Computed values

DFT (r2SCAN) run on O vacancy decorated with NH near the interface of amorphous SiO2 on amorphous InGaZnO4, within non-crystalline SiO2, 0.3 Å from interface no. 1 (remark: one site in one model; a metastable level in HSE06; the passivant doesn't stay bonded at the defect; includes a wider rearrangement of the stack; the same calculation in HSE06 missed its lab check) finished: thermodynamic transition level ε(+2/+1) relative to the valence band maximum of amorphous InGaZnO4 = 0.78 eV